{"compound": "Cu2O(100) slab with 5.6 bridge-bonded OH per nm² (native Cu oxide model)", "system": "dicarbonyl(cyclopentadienyl)cobalt adsorbed, 1.43 nm² cell", "method": "transition-state theory on r2SCAN+rVV10", "remark": "not checked against measurements", "k_B T² d ln k_des/dT for molecular desorption at 250 °C [eV]": 0.69, "log10(A_des / s⁻¹) for molecular desorption at 250 °C": 17.2, "common logarithm of k_des in s⁻¹ for the molecularly adsorbed species leaving intact at 150 °C": 8.9, "common logarithm of k_des in s⁻¹ for the molecularly adsorbed species leaving intact at 250 °C": 10.5, "common logarithm of k_des in s⁻¹ for the molecularly adsorbed species leaving intact at 350 °C": 11.6, "common logarithm of k_des in s⁻¹ for the molecularly adsorbed species leaving intact at 450 °C": 12.3}